Within ωB97M-V/C-PCM//B3LYP-D4, the aqueous oxidation of the Si-Si bond of SiF-Si across the dimer of a nine-atom cage cut from Si(100) and capped with H (a cluster model of silicon) by HO2⁻ (multistep oxidation in 1 M etchant with 3 extra explicit solvent waters) (remark: this method missed its lab check; rough, as its top isn't a saddle) is found to have a Δ‡G at 25 °C (greatest increase from the reactants or any preceding local minimum) of 32.9 kJ/mol and a log10 of the Eyring rate constant per bond (s⁻¹) at 25 °C and 1 M etchant of 7.0.
bulk SnO₂ (P42/mnm) in which I substitutes for 2.08 mol% of the O (dopant density 1.1×10²¹ cm⁻³) (periodic neutral doping, host r2SCAN lattice, single mirror plane at the site, without spin-orbit coupling) was studied in DFT-r2SCAN (remark: the same calculation in HSE06 missed its lab check; another form is close in energy, and other methods may prefer it), where its calculated doping-induced band gap change between the host-like band edges equals 0.176 eV.
Na on the Ga site in zinc-blende GaAs [F4̄3m] (charge -1, spin 1/2, about C3v symmetry, nucleus: Ga with 4 As at 2.44 to 2.46 Å, 2.44 Å from the atom with the most spin, mean of 3 alike) was studied in DFT-HSE06 (remark: the isotropic part lacks core polarization), where its ⁶⁹Ga isotropic hyperfine coupling equals -55.3 MHz and its axial hyperfine coupling constant b of ⁶⁹Ga (with A∥ = a + 2b) equals -2.13 MHz.
Within PBE0-D3(BJ)/SMD//B3LYP-D4, B–O bond scission by F⁻(aq) in the B(OH)₂–OSi(OH)₃ cluster model of borosilicate glass (1 extra explicit H2O, etchant concentration 1 mol/L, stepwise via adduct) (remark: this method missed its lab check; the change with temperature is unreliable; with so few waters the barrier may be far off) is found to have a log10 of the Eyring rate constant per bond (s⁻¹) at 80 °C and 1 M etchant of 0.8.
Within harmonic transition-state theory on RPBE//rev-vdW-DF2, the reaction BN(C(CH3)(NCH3))(CH3)* → Me-amd* + B* on Co(0001) (Me-amd: N,N'-dimethylacetamidinate) is found to have a log10 of the forward rate constant in s⁻¹ at 200 °C of -8.2, a log10 of the forward rate constant in s⁻¹ at 300 °C of -4.6, a log10 of the forward rate constant in s⁻¹ at 400 °C of -2.1 and a log10(k_rev/s⁻¹) at 300 °C, per site at unit coverages of 10.0.
Si-O acid hydrolysis of Si(OH)₃-OH by H₃O⁺(aq) (no added explicit waters, c(etchant) = 1 mol dm⁻³, via an associative pathway) was studied in ωB97M-V/SMD//B3LYP-D4 (remark: this method missed its lab check; the change with temperature is unreliable; with so few waters the barrier may be far off), where its Δ‡G at 80 °C (greatest increase from the reactants or any preceding local minimum) equals 50.9 kJ/mol, its log10 of the Eyring rate constant per bond (s⁻¹) at 80 °C and 1 M etchant equals 5.3, its Δ‡G at 160 °C (greatest increase from the reactants or any preceding local minimum) equals 59.0 kJ/mol and its log10 of the Eyring rate constant per bond (s⁻¹) at 160 °C and 1 M etchant equals 5.8.
A Cl atom (in Cl3Ti; bonded to Ti; Cl-Ti 2.17 Å) of the adsorbed product of the step TiCl4 → TiCl3* + Cl* on bare (100)-oriented germanium surface with asymmetric dimers in a primitive (2×2) pattern (coverage = 0.78/nm2) was studied in r2SCAN ΔSCF on r2SCAN+rVV10 geometries (remark: not checked against measurements; the product may have lower forms), where its Cl 2p3/2 BE shift, initial-state part (reference: Cl bonded to Ti in gas-phase TiCl₄) equals -0.50 eV.
B on Be's site in wurtzite BeO [P63mc] (net spin 1 μB at charge 0 and 0 μB at charge -1) was studied in DFT-HSE06 (remark: one charge is never the lowest (negative U)), where its mass-weighted atomic displacement between the relaxed 0 and -1 charge states equals 1.56 amu^½ Å and its largest single-atom relaxation between charge states 0 and -1 equals 0.26 Å.
Within rev-vdW-DF2, the reaction HCOOH* → HCOO* + H* on Rh(111) precovered with 1.3 (Cp) per nm² (1.57 nm² cell) is found to have an O-H bond length in the transition state (breaking bond) of 1.42 Å, an absolute value of the transition-state imaginary frequency, frozen slab of 831 1/cm, a net Bader charge of the adsorbate at the transition state of -0.38 e and a zero-point energy contribution to the forward activation barrier of -0.19 eV.
Within DFT-r2SCAN, an O atom (bonded to 1 In and 2 Ga; 2.75 Å from the defect) at an O vacancy holding two H (charge 0; as two H on metals; the missing O was bonded to 2 Ga and 1 Zn; nearest metals Ga at 1.7 Å, Zn at 2.6 Å, Ga at 2.6 Å, Ga at 3.1 Å and Ga at 3.1 Å) in amorphous multicomponent oxide with In, Ga and Zn cations in a mole ratio of 1:2:1 (remark: not checked against measurements; a learned potential made the glass; includes a lasting rearrangement of the glass; with the core hole its sign may differ) is found to have an initial-state O 1s binding energy relative to the average for oxygen in the defect-free film of 0.38 eV and an O 1s binding energy shift without final-state effects, relative to the same atom in the absence of the defect of 0.40 eV.
Within RPBE//r2SCAN+rVV10, the etch step CH3Cl(g) → CH3 (on 1 Si) + Cl (on 1 Si) (CH3Cl breaking its C-Cl bond) on bare Si(111), with adatoms and rest atoms (2×2) (1.54 nm² cell) (remark: not checked against measurements) is found to have an activation energy from the adsorbed state of 0.41 eV, a transition-state energy relative to the separated reactants of 0.54 eV, a reverse activation energy of 3.30 eV and an overall barrier (largest rise from any state to a later one) of 0.54 eV.
O diffusion in bulk Al was studied in DFT-r2SCAN (remark: this method missed its lab check), where its relative energy of substitutional O, referenced to the most stable O state there equals 0.62 eV and its interstitial oxygen energy relative to the most stable oxygen state there equals 0.00 eV.
Within PBE0-D3(BJ)//ωB97X-D3(BJ), the gas-phase dissociation NbCl5(OMe2) → NbCl4(OMe2) + Cl (remark: not checked against measurements) is found to have a BDE at 0 K of 2.84 eV.
A pair made of Al on the Mg site and Ga on the Mg site in B1 MgO (lowest formation energy configuration for each q) was studied in DFT-HSE06 (remark: not checked against measurements), where its minimum principal component of the elastic dipole tensor for q = 0 (positive = expansive) equals 7.7 eV, its second-largest principal component of the elastic dipole tensor for charge state 0 (positive if the defect expands the lattice) equals 10.1 eV and its P1 in the 0 charge state (elastic dipole principal values ordered P1 ≥ P2 ≥ P3, positive for dilatation of the crystal) equals 13.3 eV.
A pair made of an O monovacancy and H at an interstitial site in rutile GeO₂ [P4₂/mnm] (charge +1, C2v symmetry, local vibrational mode: the 2nd highest of 3) was studied in PBEsol at r2SCAN's lattice (remark: the H fills the vacancy), where its harmonic vibrational frequency equals 964 1/cm.
the conversion of [NbO(C₃H₂O₄)(OH)(H₂O)₂] to [NbO(C₃H₂O₄)(C₃H₃O₄)(H₂O)₂] in water with uptake of C₃H₄O₄ and release of H₂O (ligand, in any protonation state: malonate) was studied in r2SCAN-D4/SMD//B3LYP-D4 with no outer waters (remark: not checked against measurements, and ωB97M-V/SMD's mean absolute error on binding constants is 9.3 log units), where its logarithmic equilibrium constant log K at 25 °C equals 1.5.